Simulation summary

With one-shot HSE06 on r²SCAN+rVV10 orbitals and geometries, we obtain for a freestanding (100)-oriented Hf0.5Zr0.5O2 thin film 8 cation layers thick, cut from the ferroelectric orthorhombic Pca2_1 phase (c as the polar axis, Hf and Zr alternating plane by plane, 2 O removed from each face of the 26 Å² slab cell with 2 F added for each one) (remark: not checked against measurements; the k-mesh can miss a band edge) an E_vac − E_CBM(bulk) at the positive polar face of 4.36 eV and an electron affinity of the P− face measured from the bulk E_C of 4.55 eV.
With HSE06 on r²SCAN+rVV10 geometries, we obtain for calcium-doped ZrO2 in the polar Pca2_1 phase, Ca on 3.12% of cation sites with compensating V_O on 1.56% of O sites (Zr31CaO63 SQS supercell, one configuration, matched to the polar phase's (001) plane at +1% biaxial strain, own lowest-energy orientation) (remark: not checked against measurements) an energy relative to the polar orthorhombic Pca2_1 film of -6.0 meV per formula unit.